compound  symmetry  case  functional  max. atomic spin moment ms [μ_B]
LiCrPBr  P3m1  +4.5% biaxial strain in the (0001) plane  rSCAN  3.109